Simulation summary

When SrHgF4 (P4/mmm) is calculated with DFT (PBEsol) (remark: doubtful), the hole effective mass (harmonic mean over directions) is 2.252 mₑ.